{"compound": "BaPd2As2", "space_group": "P4/mmm", "method": "PET-MAD-S 1.6 (machine-learned potential)", "volume [Å³/atom]": 22.2}
{"compound": "YZnAsO", "space_group": "R-3m", "method": "MACE-MPA-0 (machine-learned potential)", "elastic constant C44 [GPa]": 41.82, "Poisson's ratio (Hill average)": 0.288, "longitudinal speed of sound in a polycrystal [km/s]": 5.078, "transverse speed of sound in a polycrystal [km/s]": 2.770, "elastic Debye temperature [K]": 351.3}
{"compound": "CaAuCuSi2", "space_group": "I-4m2", "method": "HSE06", "volume [Å³/atom]": 17.6}
{"compound": "Cr3Si-type Ta3Pt", "method": "HSE06", "density of states within about 0.4 eV of the Fermi level [states/eV per atom]": 0.799, "highest zone-centre vibration of the computed cell [cm⁻¹]": 273.3}
{"compound": "ordered CaAl1.5In0.5O4", "space_group": "#6", "method": "DD-r2SCANH", "calculated band gap [eV]": 6.76}
{"compound": "FeSi-type PdAl", "method": "MS1", "density of states within about 0.2 eV of the Fermi level [states/eV per atom]": 0.258}
{"compound": "ordered TlCd0.5Zn0.5F3", "space_group": "#123", "system": "at 8 GPa", "method": "HSE06", "calculated smallest direct gap [eV]": 5.161}
{"compound": "Mo2Zn", "space_group": "#164", "method": "r²SCAN", "volume [Å³/atom]": 15.1}